Simulation summary

| formula | space group | case | method | D(E) averaged from about 0.4 eV below to about 0.4 eV above E_F [states/eV per atom] | near-E_F spin polarization [%] | net spin magnetic moment per cell [μ_B] | highest spin moment of any atom [μ_B] |
|---|---|---|---|---|---|---|---|
| Fe6Co5Pd | P-3m1 | Mn-for-Co substitution (site 3 of 3), substituted fraction x = 1/15 | r2SCAN | 0.562 | -51.13 | 83.81 | 3.163 |